formula; functional; remark; dissociation enthalpy at 298 K [kJ/mol]
the gas-phase reaction Zr2F8 → 2 ZrF4; ωB97M-V//PBE0-D3(BJ); not checked against measurements; 97.2